Calculated properties

1. L12 AlPt3: DFT (r2SCAN) a-axis lattice constant 3.891 angstrom; vs experiment: a = 3.877 Å (L1_2)